Within PET-MAD-S 1.6+D3(BJ) (machine-learned potential), O₇ScSi₂Y (#5) (+1.8% shear strain between [010] and [100]) is found to have an E_strain of 0.746 meV/atom and a shear stress of 1.085 GPa. ZnNi2O4 (Fd-3m) (-2% biaxial strain in the (111) plane) was studied in CHGNet 0.3.0 (machine-learned potential), where its E_strain equals 3.749 meV/atom and its average in-plane stress (tensile positive) equals -3.437 GPa. Within MACE-MPA-0 (machine-learned potential), C₂GaNb (#186) (-1.5% biaxial strain in the (11-20) plane) (remark: doubtful: it relaxed to a cell whose proportions differ from the given one's by over 8%) is found to have an E_strain of 3.652 meV/atom and an average in-plane stress (tensile positive) of -3.017 GPa. Within SevenNet-0 (machine-learned potential), C1b MnPtSn (+2% biaxial strain in the (111) plane, other dimensions held) is found to have an E_strain of 11.80 meV/atom and an average in-plane stress (tensile positive) of 4.557 GPa.